First-principles data

When tetragonal Al2WO6 [P4_2/mnm, tetragonal] is calculated with r2SCAN + SOC, the intrinsic thermopower at 900 K with a scattering rate proportional to the density of states is -411 uV/K. We ran DFT-r2SCAN on tetragonal ordered Mg0.5Zn0.5Au [P4/mmm, tetragonal] and found that its EFG Vzz (Au) is -5.24 ×10²¹ V/m² and its ηQ(Au) is 0.84. We ran DFT-HSE06 on a Ba atom occupying a Si site in melt-quenched amorphous SiN (atomic ratio Si:N = 42.9:57.1) (mean over sites) (remark: this method missed its lab check in oxides; a learned potential made the glass; only 2 of 6 sites gave a value) and found that its vertical charge transition level above the VBM, charge -1 to 0 is 0.96 eV and its vertical trap depth below the conduction band edge for q = -1 → 0 is 3.37 eV. We ran DFT-r2SCAN on monoclinic IrPdSb4 [P2_1/c, monoclinic] and found that its EFG Vzz (Ir) is -7.50 ×10²¹ V/m², its ηQ(Ir) is 0.84, its size of the Ir NMR quadrupolar coupling CQ is 148 MHz and its highest-frequency Ir NQR line is 82.2 MHz. We ran r2SCAN+rVV10 with HSE06 band edges on the rhombohedral Bi2Te3(0001)/enargite-type Cu3PSe4(010) interface and found that its valence band discontinuity ΔEv (positive if higher in Bi2Te3) is 0.01 eV and its conduction band discontinuity ΔEc (positive if higher in Bi2Te3) is -0.98 eV. We ran r2SCAN + SOC on cubic Fe2ZrGe [Fm-3m, cubic] and found that its anisotropy constant K is 0.60 MJ/m³ and its magnetic anisotropy energy (MAE) is 0.11 meV per magnetic atom. We ran r2SCAN + SOC on monoclinic Co5Rh2 [C2/c, monoclinic] and found that its m_orb(Rh) for M ∥ [0.45 0 1] is 0.059 μ_B and its m_orb(Rh) for M ∥ [−0.80 0 1] is 0.059 μ_B. When monoclinic Gd(NO3)(OH)2 [P2_1, monoclinic] is calculated with r2SCAN+rVV10, the root-mean-square displacement of gadolinium atoms along a at 298 K is 0.073 angstrom, the r.m.s. amplitude of vibration of gadolinium parallel to the b axis at 298 K is 0.065 angstrom, the r.m.s. amplitude of thermal vibration of Gd along the c-axis at T = 298 K is 0.088 angstrom, the root-mean-square displacement of nitrogen atoms along a at 298 K is 0.109 angstrom, the r.m.s. amplitude of vibration of nitrogen parallel to the b axis at 298 K is 0.101 angstrom and the r.m.s. amplitude of thermal vibration of N along the c-axis at T = 298 K is 0.087 angstrom. When the 193Ir Mössbauer spectrum of Ti2IrPt5 [Pbam] is calculated with DFT-r2SCAN, the electric quadrupole splitting at the iridium nucleus is -0.84 mm/s, the EFG Vzz (Ir) is -5.45 ×10²¹ V/m² and the ηQ(Ir) is 0.18. When tetragonal FeRh5Zn2 [I4/mmm, tetragonal] is calculated with r2SCAN + SOC, the orbital moment of Fe for c-axis magnetisation is 0.054 μ_B and the local orbital moment on Fe for spin quantisation along the a axis is 0.056 μ_B. We ran r2SCAN with HSE06 band edges on a Nb atom occupying a Zr lattice site in triclinic CaZrGeO5 [P-1, triclinic] (site 1a at 0 0 0, in the growth that favours it most) and found that its formation energy with the Fermi level at midgap is -0.59 eV. When Ca5Au2Ge [I4/mcm] is calculated with DFT-r2SCAN, the EFG Vzz (Au) is -12.9 ×10²¹ V/m², the ηQ(Au) is 0.38, the size of the Au NMR quadrupolar coupling CQ is 170 MHz and the highest-frequency Au NQR line is 87.3 MHz. We ran DFT-r2SCAN on tetragonal VWPt4 [P4/mmm, tetragonal] and found that its size of the V NMR quadrupolar coupling CQ is 1.26 MHz and its highest-frequency V NQR line is 0.271 MHz. When orthorhombic Sr2AgAu2 [Immm, orthorhombic] is calculated with DFT-r2SCAN, the EFG Vzz (Au) is 24.3 ×10²¹ V/m², the ηQ(Au) is 0.35, the size of the Au NMR quadrupolar coupling CQ is 321 MHz and the highest-frequency Au NQR line is 164 MHz. When R-3m Sb(0001) on I-42d SiO2(101) is calculated with r2SCAN+rVV10 (remark: this method failed a lab check: work of separation), the work of separation W_sep is 0.13 J/m². We ran DFT-r2SCAN on the 193Ir Mössbauer spectrum of monoclinic Y5Ir2 [C2/c, monoclinic] and found that its electric quadrupole splitting at the iridium nucleus is 3.57 mm/s, its EFG Vzz (Ir) is 22.6 ×10²¹ V/m² and its ηQ(Ir) is 0.39.